DFT results

According to DFT (PBEsol), a sheet of NiTiCl6 (R3) (2 layers) (remark: doubtful) has an average electron effective mass of 5.05 m_e.

At the PW91 level, ordered Ga₀.₅Al₀.₅Sb₀.₂₅As₀.₇₅ (Cm, no. 8) shows an average electron effective mass of 0.05 m_e.

At the PBE+D3(BJ) level, ordered Al₀.₂₅Ga₀.₇₅Se₀.₂₅S₀.₇₅ (P3m1, no. 156) shows an average electron effective mass of 0.51 m_e.

At the DFT (PBEsol) level, ordered TiCoSb₀.₇₅As₀.₂₅ (P-43m, no. 215) shows an average electron effective mass of 2.28 m_e.

At the r2SCAN meta-GGA level, a 2D slab of ordered Sn₀.₇₅Si₀.₂₅SSe shows an average electron effective mass of 0.30 m_e.

At the DFT (PBE) level, LaScAs2O8 (I-4m2) shows an average electron effective mass of 0.56 m_e.

At the LAK level, AlIn2P2As (Cm) shows an average electron effective mass of 0.17 m_e.

According to DFT (PBEsol), ordered Cs₀.₅Na₀.₂₅Li₀.₂₅HO (Cm, no. 8) has an average electron effective mass of 0.50 m_e.

At the PBE+D3(BJ) level, a 2D slab of GaS (P-6m2, no. 187) (2-layer stack) shows an average electron effective mass of 0.49 m_e.

According to AM05, In₂GaAsP₂ (Cc, no. 9) has an average electron effective mass of 0.05 m_e.

According to r2SCAN meta-GGA, Cd₃Ga₂GeO₈ (Cm, no. 8) has an average electron effective mass of 0.22 m_e.

At the DFT (PBE) level, ordered Zn₀.₅Cd₀.₅In₂O₄ (F-43m, no. 216) shows an average electron effective mass of 0.16 m_e.

According to DFT (PBEsol), a 2D slab of ordered Sn₀.₅Ge₀.₅Se₁.₅S₀.₅ (remark: doubtful: the gap is so narrow that the bands may be inverted) has an average electron effective mass of 0.37 m_e.

At the DFT (PBE) level, Ca3P2O8 (R-3m) (remark: doubtful) shows an average electron effective mass of 1.45 m_e.

According to r2SCAN meta-GGA, a 2D slab of ZrSn₂S₆ has an average electron effective mass of 0.73 m_e.

According to DFT (PBE), BiSb3Se2Te4 (Pm) has an average electron effective mass of 0.13 m_e.